Simulation summary

Calculations on AsIrP in P2_1/c, no. 14 with DFT-r2SCAN yield an electric field gradient Vzz at Ir of 18.2 ×10²¹ V/m², an EFG asymmetry parameter η at the Ir site of 0.71, an Ir quadrupolar coupling constant CQ (absolute value) of 359 MHz and a highest pure quadrupole resonance frequency of iridium of 194 MHz.
Calculations on Hg2Mg2Rh in I4/mmm, no. 139 with DFT-r2SCAN yield an electric field gradient Vzz at Hg of -4.21 ×10²¹ V/m², an EFG asymmetry parameter η at the Hg site of 0.00, a Hg quadrupolar coupling constant CQ (absolute value) of 39.4 MHz and a highest pure quadrupole resonance frequency of mercury of 19.7 MHz.
With DFT-r2SCAN, we obtain for Ti5PtZn4 in P4/mmm an electric field gradient Vzz at Pt of -20.9 ×10²¹ V/m² and an EFG asymmetry parameter η at the Pt site of 0.23.
With r2SCAN+rVV10, we obtain for At2Ba2HgO2 in C2/m, no. 12 an electric field gradient Vzz at Hg of -64.3 ×10²¹ V/m² and an EFG asymmetry parameter η at the Hg site of 0.13.
Calculations on Cu2HfSc3 in P4/mmm, no. 123 with DFT-r2SCAN yield an electric field gradient Vzz at Hf of 5.62 ×10²¹ V/m², an EFG asymmetry parameter η at the Hf site of 0.00, a Hf quadrupolar coupling constant CQ (absolute value) of 458 MHz and a highest pure quadrupole resonance frequency of hafnium of 98.1 MHz.
Calculations on FePt in I4_1/amd, no. 141 with DFT-r2SCAN yield an electric field gradient Vzz at Pt of -4.56 ×10²¹ V/m² and an EFG asymmetry parameter η at the Pt site of 0.00.
Calculations on Hf3Pt3Zn2 in P6_3/mcm, no. 193 with DFT-r2SCAN yield an electric field gradient Vzz at Hf of 12.8 ×10²¹ V/m², an EFG asymmetry parameter η at the Hf site of 0.43, a Hf quadrupolar coupling constant CQ (absolute value) of 1045 MHz, a highest pure quadrupole resonance frequency of hafnium of 220 MHz, an electric field gradient Vzz at Pt of 9.91 ×10²¹ V/m² and an EFG asymmetry parameter η at the Pt site of 0.56.
Calculations on AuNiPSr in P4/nmm, no. 129 with DFT-r2SCAN yield an electric field gradient Vzz at Au of 38.3 ×10²¹ V/m², an EFG asymmetry parameter η at the Au site of 0.00, an Au quadrupolar coupling constant CQ (absolute value) of 506 MHz and a highest pure quadrupole resonance frequency of gold of 253 MHz.